{"formula": "AcCuLaO4", "sg": "I4mm", "xc": "HSE", "maximum absolute local magnetic moment on Cu (atomic-sphere integration) [μB]": 0.68}
{"formula": "Al2S4V", "sg": "C2/m", "xc": "r²SCAN", "density of states effective mass for electrons [m0]": 1.4, "conduction-band effective DOS at 300 K [cm^-3]": 4.2e+19, "energy offset of the next same-spin conduction band [eV]": 0.11, "mh* [m0]": 1.8, "hole DOS effective mass [m0]": 2.7, "valence-band effective DOS at 300 K [cm^-3]": 1.1e+20}